We ran AM05 on CoPt4Cd (P4/mmm, tetragonal) and found that its magnetization M is 0.5 μ_B/atom.
We ran r2SCAN meta-GGA on Ni2Co3Pd (P-6m2, hexagonal) ((11-20) plane strained biaxially by -1.5%, remaining dimensions unchanged) and found that its magnetization M is 1.2 μ_B/atom.